Simulation summary

Calculations on PCl3 adsorbed on amorphous Si₃N₄ with surface densities of 4.3 NH₂ and 4.3 NH per nm² (1.16 nm² cell) with r2SCAN+rVV10 (remark: one patch of a glass that a learned potential made; the adsorbed molecule has a nearly broken bond; the slab has a lower form) yield a d(P_ads–N_surf), shortest of 1.80 Å, a d(P_ads–H_surf), shortest of 2.26 Å, a d(Cl_ads–H_surf), shortest of 2.19 Å, a percentage elongation of the most stretched P-Cl bond of the adsorbate of 23 % and a net QTAIM (Bader) charge of the adsorbed species of -0.17 e.